Calculated properties

gas-phase dissociative ionization e⁻ + AlMe2(CH2Ph) → AlMe2⁺ + CH2Ph + 2 e⁻
functional: PBE0-D3(BJ)//ωB97X-D3(BJ)
remark: not checked against measurements
Eth (thermochemical, 0 K): 9.08 eV

a-In–Ga–Zn–O with cation ratio In:Ga:Zn = 2:2:1, O atom (bonded to 1 In, 1 Ga and 2 Zn at 1.87 to 2.25 Å), defect-free, quenched sample 6
functional: HSE06 on r²SCAN geometries
remark: such values missed their lab check; a learned potential made the glass
¹⁷O NMR quadrupolar coupling parameter C_Q: -2.79 MHz

the gas-phase dissociative ionization e⁻ + CuCl(C2Me2) → CuCl⁺ + MeC≡CMe + 2 e⁻, C2Me2: 2-butyne
functional: B2GP-PLYP-D3(BJ)//ωB97X-D3(BJ)
remark: not checked against measurements
Eth (thermochemical, 0 K): 12.01 eV

c-Si, substitutional Au dopant, charge -1, no free-carrier scattering
functional: r²SCAN + T-matrix and Boltzmann transport
remark: this method missed its lab check on dopants that give free carriers; rough, as it's largely extrapolated to long waves; rough, as its electronic state depends on the k-points; sensitive to a small gap between the defect's levels
lattice part of the thermal conductivity at room temperature with 1 × 10²¹ defects per cm³: 11.5 W/m·K

low-density a-InGaZnO4 model with ρ = 5.24 g·cm⁻³, O atom (bonded to 2 In and 1 Ga; 3.74 Å from the defect) at interstitial H (charge -1; as a hydroxyl; nearest metals In at 2.4 Å, In at 2.5 Å, Zn at 2.6 Å, Zn at 2.8 Å and Ga at 3.1 Å)
functional: r²SCAN
remark: not checked against measurements; a learned potential made the glass; metals trap two of the electrons, and in HSE06 such forms are almost never as stable as charge +1; includes a lasting rearrangement of the glass; without the cell's charged background, about 0.2 eV higher per unit of positive charge; with the core hole its sign may differ
O 1s BE shift (initial state only) vs. mean O BE of the defect-free film: 0.11 eV
initial-state O 1s core-level binding energy shift relative to the same atom in the defect-free structure: -0.35 eV

fluorine-modified amorphous HfO2 in which 5.0 out of 6.7 OH per nm² have been substituted by F, 1.20 nm² cell
functional: r²SCAN+rVV10
remark: a rebuilt layer, which a real surface needn't reach; one patch of a glass that a learned potential made
change in the vacuum level from the unmodified surface, with potentials aligned deep in the slab: 1.40 eV

gas-phase reaction Al(C2H5)3 → Al(C2H5)2 + C2H5
functional: a collision-limit estimate on ωB97M-V//PBE0-D3(BJ) with Lindemann falloff
remark: not checked against measurements
log10 of the upper limit to the rate constant in s⁻¹ at 300 °C in 100 Pa of N2: -10.1

gaseous triisopropoxooxovanadium (VO(OiPr)3), V atom (bonded to 4 O), isolated molecule
functional: RPBE ΔSCF on r²SCAN+rVV10 geometries
remark: its lab check passed, but lacked some of these elements; less sure for a transition metal in a compound
shift in vanadium 2p3/2 binding energy from that of vanadium bonded to O and 3 Cl in VOCl3 vapour: -2.06 eV

Ru (0001), bare, reaction Ru(tmm)(CO)3 → C7H5O3Ru* + H* (by C-H scission; Ru(tmm)(CO)3 = tricarbonyl(trimethylenemethane)ruthenium) at a full inhibitor layer of 2,2,6,6-tetramethyl-3,5-heptanedione (enol) (bound by Hthd → C11H19O2* + ½ H2; 1.9 per nm²), 1.57 nm² cell
functional: r²SCAN+rVV10
remark: not checked against measurements; an unconfirmed saddle; the inhibitors move aside, over an unknown barrier; the top may be a constrained point on the way into the layer
transition-state energy relative to the separated reactants: 1.65 eV
surface reaction barrier starting from the adsorbed state: 2.25 eV
ETS(inhibited) − ETS(uninhibited), each at its best site: 5.28 eV

gaseous MoCl3Br2, name: dibromotrichloromolybdenum
functional: ωB97X-D3(BJ)
highest chlorine atomic spin population (Hirshfeld): 0.07
Hirshfeld Nα − Nβ for each Br atom: 0.03

alpha-cristobalite SiO2(101) with 4.9 surface Si-H sites/nm², reaction Si-H* + MoCl5 → Si-MoCl4* + HCl, 1.63 nm² cell
functional: rev-vdW-DF2//r²SCAN+rVV10
remark: not checked against measurements
ΔE_rxn (separated reactants → adsorbed products): 0.48 eV
reaction energy including product desorption, relative to the separated reactants: 0.70 eV
desorption energy E_des of the gas-phase product: 0.22 eV

gas-phase reaction Bi(OiPr)3 → BiH(OiPr)2 + Me2CO
functional: r²SCAN-D4//PBE0-D3(BJ)
remark: not checked against measurements
reaction enthalpy at 298 K: 96.2 kJ mol⁻¹

an O vacancy near the interface of SiO2 on Si0.75Ge0.25(001) strained to Si, 3.0 Å into the amorphous SiO2 from interface 2, at a site bonded to 2 Si, Fermi level at the VBM of Si0.75Ge0.25, against O2 molecules
functional: HISS
remark: one site in one model; not checked against measurements
ΔEf, charge state 0: 6.62 eV

intermediate in the formation of Al(NH2NH)Cl2 and HCl from AlCl3 and N2H4 by vapor-phase protonolysis, singlet, whose only reacting bonds are the old H-N and the new Al-N, off the path
functional: r²SCAN-D4//ωB97X-D3(BJ)
remark: not checked against measurements
ΔH_298 with respect to the isolated reactants: -11.0 kJ mol⁻¹

MoHOCl2(ads) → MoOCl2(ads) + H(ads) on the Mo(110) surface
functional: rev-vdW-DF2
remark: this method missed its lab check; a pose with a barely broken bond is lower; only an estimate, as no saddle converged
activation barrier relative to the adsorbed reactant: 0.08 eV

reaction of HF with Si(OH)3–OSi(OH)3 (model compound for SiO2) that cleaves the Si–O linkage in aqueous solution, 3 further explicit waters, etchant at 1 mol/L, an alternative to the lowest path found, associative path
functional: ωB97M-V/SMD//B3LYP-D4
remark: this method missed its lab check
Gibbs free energy of activation ΔG‡ at 25 °C for the greatest climb from the reactants or any previously reached minimum: 63.4 kJ mol⁻¹

amorphous Si3N4 surface with 4.3 NH2 nm⁻² and 4.3 NH nm⁻², reaction N-H* + Ru(EtCp)2 → N-Ru(EtCp)* + EtCpH (Ru(EtCp)2 = bis(ethylcyclopentadienyl)ruthenium) at a full inhibitor layer of butylamine (bound by BuNH2 → C4H11N*; 1.7 per nm²), 1.16 nm² cell
functional: r²SCAN+rVV10
remark: not checked against measurements; an unconfirmed saddle; its edge-sharing tetrahedra may be unusually reactive; one patch of a glass that a learned potential made; the slab has a lower form
transition-state energy relative to the separated reactants: 1.53 eV
surface reaction barrier starting from the adsorbed state: 2.64 eV
ETS(inhibited) − ETS(uninhibited), each at its best site: -0.08 eV

gaseous PCl5, name: phosphorus pentachloride
functional: ωB97M-V//ωB97X-D3(BJ)
IE_v: 10.93 eV

hydrogenated a-SiC containing 42 atom % H (Si40C44H60 supercell), reaction Si-Si + HCl → Si-Cl + H-Si of one molecule with one Si-Si bond, at one 2.49 Å bond picked for a low product, with the attacked Si bonded to 1 H, 2 C and 1 Si, and the leaving Si to 3 C and 1 Si at angles of 98°, 107° and 135° to the bond
functional: r²SCAN+rVV10
remark: this method missed its lab check on reaction energies; the glass is a bond-switching model
ΔrG at 25 °C and gas partial pressures of 1 bar each: -0.40 eV
ΔrG at 400 °C and gas partial pressures of 1 bar each: 0.23 eV
ΔrG at 900 °C and gas partial pressures of 1 bar each: 1.04 eV

polar orthorhombic (Pca21) Hf0.5Zr0.5O2 with Al on 6.25% of the cation sites, Ge on 3.12% of the cation sites and compensating vacancies on 1.56% of the O sites, stress-free, one quasi-random Zr15Hf14Al2GeO63 cell
functional: r²SCAN
remark: not checked against measurements; uncertain, as one strain is very soft
B_VRH: 187 GPa
isotropic aggregate shear modulus, (GV + GR)/2: 81 GPa

Tc–Hf pair (neutral atoms, isolated), lowest electronic state found, classical scattering by the repulsive part of the potential, by centre-of-mass energy
functional: scalar-relativistic PBE0
remark: not checked against measurements
MTCS at 100 eV: 4.58 Å²
MTCS at 300 eV: 3.13 Å²
MTCS at 1000 eV: 1.88 Å²
MTCS at 3000 eV: 1.06 Å²

single Ga atom on free-standing ML 1T-TiS2 with a top-bottom S vacancy pair at the shortest possible separation, at the transition state for passing through
functional: r²SCAN+rVV10
sheet deformation energy: 0.57 eV

gas-phase dissociative ionization e⁻ + ZnCl(NMe2) → Zn(NMe2)⁺ + Cl + 2 e⁻
functional: r²SCAN-D4//ωB97X-D3(BJ)
remark: not checked against measurements
Eth (thermochemical, 0 K): 11.70 eV

gas-phase reaction Li(OMe) → LiH + HCHO
functional: transition-state theory on CCSD(T)//PBE0-D3(BJ)
remark: not checked against measurements; the saddle lies below the separated products
log10 of the high-pressure-limit rate constant in s⁻¹ at 200 °C: -7.9
log10 of the high-pressure-limit rate constant in s⁻¹ at 300 °C: -3.5
log10 of the high-pressure-limit rate constant in s⁻¹ at 400 °C: -0.4